{"compound": "amorphous gallium-zinc oxide (1:2 Ga:Zn)", "system": "O atom (bonded to 3 Ga; 2.98 Å from the defect) at an O vacancy (charge +2; the missing O was bonded to 1 Ga and 3 Zn; nearest metals Zn at 2.3 Å, Zn at 2.4 Å, Zn at 2.7 Å, Ga at 3.0 Å and Ga at 3.5 Å)", "method": "r²SCAN", "remark": "not checked against measurements; a learned potential made the glass; without the cell's charged background, about 0.2 eV higher per unit of positive charge; with the core hole its sign may differ", "initial-state O 1s binding energy relative to the average for oxygen in the defect-free film [eV]": 1.07, "initial-state chemical shift of the O 1s XPS binding energy from the same atom's defect-free value [eV]": 0.20}
{"compound": "tetragonal (P42/nmc) ZrO2 with Eu on 12.5% of the cation sites and compensating vacancies on 3.12% of the O sites", "system": "stress-free, one quasi-random Zr28Eu4O62 cell", "method": "HSE06", "remark": "not checked against measurements; the tetragonal cell is distorted, and is tetragonal only on average; the cell is held, and may deform if free", "average high-frequency dielectric constant ε∞": 4.61}
{"compound": "NbN", "space_group": "P6̄m2, #187", "system": "Be atom occupying a N lattice site (Be_{N})", "method": "optB86b-vdW on r2SCAN geometries", "remark": "not checked against measurements", "heat of solution of beryllium (references: bulk Be, N₂) [eV]": 5.92}
{"compound": "gas-phase ion-pair formation e⁻ + MgCp(CF3) → MgCp⁺ + CF3⁻ + e⁻", "method": "ωB97M-V//ωB97X-D3(BJ)", "remark": "not checked against measurements", "thermodynamic threshold (T = 0 K) [eV]": 7.74}
{"compound": "aqueous hydrolysis of the Si–H bond of Si(OSiH₃)(SiH₃)₂–H with the help of NH₃ (Si native oxide model cluster)", "system": "3 additional explicit H₂O, etchant at 1 mol L⁻¹, associative reaction path", "method": "LC-ωPBE-D3(BJ)/SMD//B3LYP-D4", "remark": "this method missed its lab check", "Gibbs free energy of association of the separated reactants into the reactant complex at 25 °C [kJ/mol]": 29.5, "ΔG at 25 °C from the separated reactants to the first transition state (Si–O bond formation with hydrogen transfer) [kJ/mol]": 42.0, "Gibbs free energy of the intermediate (adduct) relative to the separated reactants at 25 °C [kJ/mol]": 35.5, "Gibbs free energy ΔG at 25 °C of the second transition state, in which the Si–H bond breaks and hydrogen is transferred, referenced to infinitely separated reactants [kJ/mol]": 64.7, "product-complex free energy at 25 °C, referenced to the free reactants [kJ/mol]": -59.1}
{"compound": "Si on Hf's site near the interface of HfO2 on Si(001)", "system": "3.1 Å into the amorphous HfO2 from interface 1, the upper (001) face of Si against HfO2, at a site bonded to 6 O, Fermi level at the VBM of Si, against Si and hcp Hf", "method": "r²SCAN", "remark": "one site in one model; not checked against measurements", "defect formation energy in charge state 0 [eV]": 2.99}
{"compound": "zinc-blende CdTe", "space_group": "F-43m", "system": "Zr on Cd's site, charge +2", "method": "r²SCAN", "remark": "such values missed their lab check, which had only other elements", "initial-state Te 3d core-level binding-energy shift relative to the perfect crystal, averaged over 4 atoms 2.8 Å from the defect center [eV]": 0.76, "initial-state Cd 3d core-level binding-energy shift relative to the perfect crystal, averaged over 12 atoms 4.7 Å from the defect center [eV]": 0.58}
{"compound": "reaction SiCl* → Cl* + Si* on Si-terminated tetragonal WSi2(112) precovered with 12.1 O per nm²", "system": "A = 1.24 nm²", "method": "harmonic transition-state theory on rev-vdW-DF2", "remark": "this method missed its lab check on clean surfaces' barriers; the surface itself rearranges; the layer rearranges into a higher form than its reference, and a lower one may exist; an adsorbed state may be short-lived; the barrier may be far too high, as the path may not begin at the reactant's lowest pose; the saddle has no imaginary mode on a rigid slab; may include a further rebuilding of the surface", "log10 of the forward rate constant in s⁻¹ at 200 °C": 7.0, "log10 of the forward rate constant in s⁻¹ at 300 °C": 8.0, "log10 of the forward rate constant in s⁻¹ at 400 °C": 8.6}
{"compound": "a-InGaZnO (In:Ga:Zn = 1:2:1)", "system": "O atom (bonded to 1 In, 1 Ga and 1 Zn at 1.84 to 2.14 Å), no defects, quench #7", "method": "r²SCAN", "remark": "such values missed their lab check; a learned potential made the glass", "¹⁷O quadrupole coupling constant (C_Q) [MHz]": 4.63, "asymmetry parameter of the nuclear quadrupole interaction": 0.48}
{"compound": "α-cristobalite SiO2(101) with 4.9 single silanols per nm²", "system": "band of the O-H stretch of hydrogen-bonded OH bonded to Si (one mode per cell) at the reacting site before the step O-Ru(C5H5)* + H2O → O-Ru(OH)* + CpH (earlier: RuCp2 binds at O-H and loses Cp as CpH), 1.6 nm² cell", "method": "r2SCAN+rVV10", "remark": "such values missed their lab check in r2SCAN+rVV10; rough for a hydrogen-bonded group", "anharmonic wavenumber estimated from a Morse potential [cm-1]": 3308}
{"compound": "gas-phase dissociative ionization e⁻ + Ru(CO)(tBu-dad) → Ru(CO) + tBu-dad⁺ + 2 e⁻", "system": "tBu-dad: 1,4-di-tert-butyl-1,4-diazabutadiene", "method": "B2GP-PLYP-D3(BJ)//ωB97X-D3(BJ)", "remark": "not checked against measurements; a ground state's spin is unsure", "thermodynamic threshold (T = 0 K) [eV]": 11.58}
{"compound": "a free-standing (101) film of 6 cation layers cut from anatase (I41/amd) TiO2", "system": "2×1 cell, bare, doped with 1 Zn for Ti and 1 O vacancy per 39 Å² cell, dopants in the outermost cation layer", "method": "PBEsol on r2SCAN+rVV10 geometries", "remark": "not checked against measurements", "solution energy (taking up wurtzite ZnO and giving off rutile TiO2) [eV per Zn]": 0.759, "vacuum-level step change ΔΔE_vac (doped minus undoped, dopant side minus opposite side) [eV]": -0.15}